Q: What does transition-state theory on RPBE//r2SCAN+rVV10 give for the reaction H* + H* → H2(g) (recombinative desorption) at two bonded surface atoms (Ge-H and Ge-H) on H-passivated Ge(110) (in-plane supercell area 1.36 nm²) (remark: r2SCAN+rVV10 missed its lab check on barriers)?
A: The log10 of k in 1/s for the activated step at a temperature of 300 °C is -4.7, the log10 of k in 1/s for the activated step at a temperature of 400 °C is -1.9 and the log10 of k in 1/s for the activated step at a temperature of 500 °C is 0.1.